Computed values

r²SCAN run on Ti3Y4GeO14 in #166, (21-31) surface finished: surface energy γ = 1.25 J/m^2
r²SCAN run on La3SiCl3 in I4132, (110) surface finished: surface energy γ = 0.50 J/m^2
r²SCAN run on Sc-W-Mo compound ScW7Mo24 in #225, (111) surface finished: surface energy γ = 3.24 J/m^2
r2SCAN+rVV10 run on LiCuCl4 (lithium copper chloride) in #14, (001) surface finished: surface energy γ = 0.12 J/m^2
r²SCAN run on Zr6NiSb2 (zirconium nickel antimonide) in #189, (21-30) surface, spin-paired calculation finished: surface energy γ = 1.70 J/m^2
r²SCAN run on HgZn3O4 in Pmn21, (120) surface finished: surface energy γ = 0.87 J/m^2
r²SCAN run on La2Pd4Al3 in Cmce, (101) surface finished: surface energy γ = 1.15 J/m^2
r²SCAN run on Al32Sb16AsP15 in I-4, (110) surface finished: surface energy γ = 0.79 J/m^2
r²SCAN run on CrB-type TaB, (130) surface finished: surface energy γ = 3.68 J/m^2
r²SCAN run on Al15Ga16BAs32 in #121, (102) surface finished: surface energy γ = 1.00 J/m^2
PBEsol run on SrAg2Au in I4/mmm, (105) surface (remark: perhaps lowered by a distortion) finished: surface energy γ = 0.41 J/m^2
r2SCAN+rVV10 run on ordered Mg0.5Cd0.5Te0.25Se0.75 in #5, (30-1) surface finished: surface energy γ = 0.52 J/m^2
r2SCAN+rVV10 run on AgMg2InTe4 (silver magnesium indium telluride) in #121, (211) surface finished: surface energy γ = 0.53 J/m^2
r2SCAN+rVV10 run on CsI7 (cesium iodide) in #63, (310) surface finished: surface energy γ = 0.11 J/m^2
PBEsol run on Ti-Ta-Nb compound TiTa3Nb2 in #65, (110) surface finished: surface energy γ = 2.43 J/m^2
r2SCAN+rVV10 run on Cu-Zn compound Cu2Zn in #164, (01-11) surface finished: surface energy γ = 1.51 J/m^2
r2SCAN+rVV10 run on ZnAl2S4 in Fd-3m, (100) surface (remark: may be polar) finished: surface energy γ = 1.03 J/m^2
r²SCAN run on TiNb4C4 (titanium niobium carbide) in #12, (10-1) surface finished: surface energy γ = 1.98 J/m^2
r²SCAN run on CoZn3 in I4/mmm, (112) surface finished: surface energy γ = 1.35 J/m^2
r2SCAN+rVV10 run on Ba4Cu in P63/mmc, (0001) surface finished: surface energy γ = 0.35 J/m^2
r²SCAN run on AgCuAl2Te4 in I-4, (100) surface finished: surface energy γ = 0.60 J/m^2
r²SCAN run on ThPt2Si2 in P4/nmm, (100) surface finished: surface energy γ = 1.53 J/m^2
r2SCAN+rVV10 run on CsPbBr3 (cesium lead bromide) in #62, (101) surface finished: surface energy γ = 0.22 J/m^2
r²SCAN run on NbCoB2 (niobium cobalt boride) in #62, (110) surface finished: surface energy γ = 3.15 J/m^2